{"formula": "KFeSe2", "sg": "C2/c", "case": "+0.75% biaxial strain in the (001) plane", "xc": "DFT-LDA", "remark": "doubtful", "effective mass of electrons [m_0]": 2.43}